PET-OMat-S (machine-learned potential) gives tetragonal Fe2CoPtNi2 [P4mm, No. 99] (-1.6% equibiaxial strain in (110)) (remark: without LO-TO splitting) a highest phonon wavenumber at q = 0 (without LO–TO splitting) of 275 cm⁻¹. PET-OMat-S (machine-learned potential) predicts that orthorhombic FeAl [Imma, No. 74] (+1% equibiaxial strain in (001)) (remark: without LO-TO splitting) has a highest phonon wavenumber at q = 0 (without LO–TO splitting) of 371 cm⁻¹. MACE-MPA-0 (machine-learned potential) gives tetragonal Sr2Fe2OSe2F2 [I4/mmm, No. 139] (at a pressure of 8 GPa) (remark: without LO-TO splitting) a highest phonon wavenumber at q = 0 (without LO–TO splitting) of 478 cm⁻¹. SOGGA gives Sr2H3Br [P-3m1] (remark: without LO-TO splitting) a highest phonon wavenumber at q = 0 (without LO–TO splitting) of 1002 cm⁻¹. HSE predicts that monoclinic CaPb2SnTe4 [P2/m, No. 10] (remark: without LO-TO splitting) has a highest phonon wavenumber at q = 0 (without LO–TO splitting) of 168 cm⁻¹. PET-MAD-S 1.6 (machine-learned potential) gives orthorhombic CaScZn4 [Pmmm, No. 47] (remark: without LO-TO splitting) a highest phonon wavenumber at q = 0 (without LO–TO splitting) of 227 cm⁻¹. HSE predicts that cubic W3Hg [Pm-3n, No. 223] (fixed Ta3Hg cell) (remark: without LO-TO splitting) has a highest phonon wavenumber at q = 0 (without LO–TO splitting) of 146 cm⁻¹. PET-OMat-S (machine-learned potential) gives In2BN2P [Imm2] (remark: without LO-TO splitting) a highest phonon wavenumber at q = 0 (without LO–TO splitting) of 873 cm⁻¹. PET-OMat-S (machine-learned potential) predicts that Sr2Cu3O5 [Cmmm] (remark: without LO-TO splitting) has a highest phonon wavenumber at q = 0 (without LO–TO splitting) of 544 cm⁻¹. r²SCAN predicts that tetragonal In2GaP2As [I-4m2, No. 119] (-1.5% equibiaxial strain in (001)) (remark: without LO-TO splitting) has a highest phonon wavenumber at q = 0 (without LO–TO splitting) of 345 cm⁻¹. r²SCAN predicts that Na2PtSe2 [Cmc21] (remark: without LO-TO splitting) has a highest phonon wavenumber at q = 0 (without LO–TO splitting) of 227 cm⁻¹. LDA predicts that rhombohedral Sn2Pb3Si3 [R3m, No. 160] (remark: without LO-TO splitting) has a highest phonon wavenumber at q = 0 (without LO–TO splitting) of 534 cm⁻¹. GGA-PBEsol gives HfTiNi2Ge4 [P4mm] (at 10 GPa) (remark: without LO-TO splitting) a highest phonon wavenumber at q = 0 (without LO–TO splitting) of 302 cm⁻¹. LDA gives Ca2BiBr [R-3m] (+1% uniaxial strain along [0001]) (remark: without LO-TO splitting) a highest phonon wavenumber at q = 0 (without LO–TO splitting) of 212 cm⁻¹. HSE03 predicts that tetragonal YB2 [I4/mmm, No. 139] (remark: without LO-TO splitting) has a highest phonon wavenumber at q = 0 (without LO–TO splitting) of 1127 cm⁻¹. GGA-PBEsol gives orthorhombic HfTiSi2O8 [C222, No. 21] (uniaxial strain ∥ [010]: -2.25%) (remark: without LO-TO splitting) a highest phonon wavenumber at q = 0 (without LO–TO splitting) of 892 cm⁻¹.